Simulation summary

## SrCoF6 [R-3m, No. 166]
r²SCAN results
net magnetic moment μ: 0.62 μ_B/atom